crystal; space group; system; method; result
tetragonal intermetallic Fe2CoNi (110); No. 123; film 4.1 angstroms in thickness; DFT-PBEsol; magnetic moment per atom 2.06 μB/atom
diamond-cubic Ge; Fd-3m; (110) surface, 6.0 Å film, hydrogen-capped; DFT-PBEsol; surface energy γ relative to the bulk crystal and gas-phase H2 0.367 J m-2